According to PBE0-D3(BJ)//ωB97X-D3(BJ), the gas-phase dissociative electron attachment e⁻ + AuMe(CO) → AuMe⁻ + CO (remark: not checked against measurements) has a thermochemical threshold E_th(0 K) of 0.97 eV.
According to ωB97M-V//ωB97X-D3(BJ), the reaction ZrF₄(CO)(g) + e⁻ → ZrF₃(CO)⁻(g) + F(g) (remark: not checked against measurements) has a thermochemical threshold E_th(0 K) of 4.92 eV.
At the r²SCAN-D4//ωB97X-D3(BJ) level, gas-phase OH⁺ formation via e⁻ + Te(OH)₂ → Te(OH) + OH⁺ + 2e⁻ (remark: not checked against measurements) shows a thermochemical threshold E_th(0 K) of 15.77 eV.
At the ωB97M-V//ωB97X-D3(BJ) level, the gas-phase EI fragmentation pathway SOI₂ + e⁻ → SI₂ + O⁺ + 2e⁻ (remark: not checked against measurements) shows a thermochemical threshold E_th(0 K) of 17.54 eV.
At the PBE0-D3(BJ)//ωB97X-D3(BJ) level, the gas-phase dissociative electron attachment e⁻ + H2 → H⁻ + H (parent molecule: hydrogen) (remark: not checked against measurements) shows a thermochemical threshold E_th(0 K) of 3.66 eV.
At the CCSD(T)//ωB97X-D3(BJ) level, the gas-phase ion-pair formation e⁻ + CCl2Br2 → CClBr2⁺ + Cl⁻ + e⁻ (remark: not checked against measurements) shows a thermochemical threshold E_th(0 K) of 7.27 eV.
According to ωB97M-V//ωB97X-D3(BJ), the reaction SiH₂ClI(g) + e⁻ → SiHClI⁻(g) + H(g) (remark: not checked against measurements) has a thermochemical threshold E_th(0 K) of 1.12 eV.
At the B2GP-PLYP-D3(BJ)//ωB97X-D3(BJ) level, La⁺ production in the gas phase through e⁻ + LaS → La⁺ + S + 2e⁻ (remark: not checked against measurements; an atom's spin-orbit lowering may be too small) shows a thermochemical threshold E_th(0 K) of 11.48 eV.
According to B2GP-PLYP-D3(BJ)//ωB97X-D3(BJ), the gas-phase dissociative ionization e⁻ + ZrCl4(NCMe) → ZrCl4⁺ + MeCN + 2 e⁻ (NCMe: acetonitrile) (remark: not checked against measurements) has a thermochemical threshold E_th(0 K) of 12.07 eV.
According to PBE0-D3(BJ)//ωB97X-D3(BJ), the gas-phase ion-pair formation e⁻ + TiCl3Br → TiCl2Br⁺ + Cl⁻ + e⁻ (remark: not checked against measurements) has a thermochemical threshold E_th(0 K) of 9.15 eV.
According to ωB97M-V//ωB97X-D3(BJ), the gas-phase dissociative ionization e⁻ + PhNHMe → C7H8N (SMILES C[N]c1ccccc1) + H⁺ + 2 e⁻ (parent molecule: N-methylaniline) has a thermochemical threshold E_th(0 K) of 17.22 eV.
At the ωB97M-V//ωB97X-D3(BJ) level, the gas-phase dissociative electron attachment e⁻ + GeCl2(NMe3) → GeCl(NMe3)⁻ (as loosely held pieces) + Cl (remark: not checked against measurements) shows a thermochemical threshold E_th(0 K) of 3.78 eV.
According to PBE0-D3(BJ)//ωB97X-D3(BJ), the gas-phase ion-pair formation e⁻ + Mo(OEt) → Mo⁺ + OEt⁻ + e⁻ (remark: not checked against measurements) has a thermochemical threshold E_th(0 K) of 8.59 eV.
According to B2GP-PLYP-D3(BJ)//ωB97X-D3(BJ), dissociative electron attachment to gas-phase GeCl₂(THF) yielding Cl and GeCl(THF)⁻ as a loosely bound ion–neutral complex (thf: tetrahydrofuran) (remark: not checked against measurements) has a thermochemical threshold E_th(0 K) of 3.33 eV.
According to PBE0-D3(BJ)//ωB97X-D3(BJ), the gas-phase dissociative electron attachment e⁻ + InMe2(AsH3) → InMe(AsH3) + CH3⁻ (remark: not checked against measurements) has a thermochemical threshold E_th(0 K) of 1.25 eV.
According to ωB97M-V//ωB97X-D3(BJ), the gas-phase dissociative ionization e⁻ + ZrCl(NMe2)2 → Zr(NMe2)2⁺ + Cl + 2 e⁻ (remark: not checked against measurements) has a thermochemical threshold E_th(0 K) of 10.94 eV.